DFT results

Formula; Case; Method; Remark; Solute segregation energy, referenced to a substitutional site in bulk Ru (negative values favour segregation) [eV]
Zn at the hcp Ru Σ13 (31-40)[0001] symmetric tilt boundary; replacing the least crowded ruthenium atom, one solute atom for every 0.83 nm²; r2SCAN; this method missed its lab check; -0.70